r²SCAN predicts that the (010) facet of Cd$_{5}$HgO$_{6}$ (C2/m) (10.0 Å thick) has an avg. NN distance r$_{NN}$ of 2.280 Å, a film thickness measured between the outermost atomic centers of 8.230 Å and a minimum atomic pair distance r$_{min}$ of 2.262 Å. N12 predicts that a Si dopant on a Ga site in TiNb$_{6}$Ga (Amm2) (1 in every 4 substituted) (remark: doubtful: it includes the strain energy of another functional's geometry) has a substitution energy E$_{sub}$ of -0.58 eV. DFT-LDA predicts that a neutral Al vacancy defect (site 3 of 3) in GaAl$_{5}$As$_{6}$ (Pmm2) (24-site supercell, all Δμ = 0 relative to the elemental phases) (remark: doubtful: it includes the strain energy of another functional's geometry) has an energy of formation of 4.06 eV. MACE-MPA-0 (machine-learned potential) gives Ta2IrAl3 (P63/mmc) a ΔE$_{f}$ of -0.55 eV atom⁻¹.